Computed values

DFT-r2SCAN predicts that the (10-10) facet of β-NV2 (P-31m) has a work function of 3.37 eV.